First-principles data

[HSE12s] CaYS2 [P4/mmm, tetragonal], (110) surface, thickness t = 11.0 Å (remark: doubtful: it includes the strain energy of another functional's geometry): specific surface energy = 0.59 J m-2
[optPBE-vdW] Ti2NiAl [I4/mmm, tetragonal], (100) surface, thickness t = 4.1 Å (remark: doubtful: it includes the strain energy of another functional's geometry): specific surface energy = 1.79 J m-2
[AM05] HfRhNiZn [I-4m2, tetragonal], (100) surface, thickness t = 6.0 Å (remark: doubtful: it includes the strain energy of another functional's geometry): specific surface energy = 2.38 J m-2
[HSE06] CaRu2C2 [I4/mmm, tetragonal], (100) surface, thickness t = 7.5 Å (remark: doubtful: it includes the strain energy of another functional's geometry): specific surface energy = 1.38 J m-2
[r2SCAN+rVV10] Ag4Cu5 [P-1, triclinic], (001) surface, thickness t = 17.5 Å: specific surface energy = 1.46 J m-2
[HSE06] ZrCoZn [P-62m], (10-10) surface, 17.6 Å film (remark: doubtful: it includes the strain energy of another functional's geometry): specific surface energy = 1.85 J m-2
[PBEsol] LaAu3Ge [Cm, monoclinic], (010) surface, thickness t = 13.0 Å: specific surface energy = 1.07 J m-2
[HSE12] MgAu2AgAl2 [P-3m1, trigonal], (11-20) surface, thickness t = 9.0 Å (remark: doubtful: it includes the strain energy of another functional's geometry): specific surface energy = 0.97 J m-2
[vdW-DF-cx] CsMgInAs2 [C2/m, monoclinic], (010) surface, thickness t = 8.8 Å (remark: doubtful: it includes the strain energy of another functional's geometry): specific surface energy = 0.55 J m-2
[PBEsol] RuIn3 [P4_2/mnm, tetragonal], (100) surface, thickness t = 14.0 Å: specific surface energy = 1.55 J m-2
[HSE06] LaCrF6 [Fm-3m], (001) surface, 12.6 Å film: specific surface energy = 0.56 J m-2
[LDA] Zr2VN2 [C2/m, monoclinic], (110) surface, thickness t = 8.2 Å (remark: doubtful: it includes the strain energy of another functional's geometry): specific surface energy = 3.11 J m-2
[r²SCAN] W3RuIr2 [P4/mmm], (101) surface, 10.7 Å film: specific surface energy = 3.38 J m-2
[r²SCAN] SrAuP [I41md], (100) surface, 4.3 Å film: specific surface energy = 0.86 J m-2
[PET-OMat-S (machine-learned potential)] L12 VPd3, (111) surface, thickness t = 6.6 Å: specific surface energy = 1.49 J m-2
[BEEF-vdW] beta-MoNi4, (101) surface, thickness t = 6.0 Å (remark: doubtful: it includes the strain energy of another functional's geometry): specific surface energy = 2.72 J m-2